First-principles data

Crystal, Space group, System, Functional, Remark, Result
Ta4HfCN3, Cm, -, SG4, -, average DOS within approximately ±0.4 eV of the Fermi level 0.369 states/eV per atom; mixing energy relative to HfTa4N4 and HfTa4C4 in the I4/m structure -4.019 meV per atom
sodium iron hydride (NaFeH3), P6_3/mmc, "(11-20) face, t_film = 5.0 Å", PBEsol+SOC, -, vacuum work function 3.05 eV
lanthanum nickel copper silicide (LaNiCuSi2), I-4m2, "(100) face, t_film = 6.1 Å", AM05, -, average DOS within approximately ±0.2 eV of the Fermi level 0.672 states/eV per atom
Ga4InAsSb4, R3m, "neutral native gallium interstitial (Ga_{i}), 30-site supercell, all Δμ = 0 relative to the elemental phases", LDA, doubtful: it includes the strain energy of another functional's geometry, formation energy 1.36 eV